DFT results

According to PBE+D3, the (11-20) surface of GaAl3N4 (space group P3m1) (6.3 Å film) has an E_vac − E_CBM of 3.38 eV.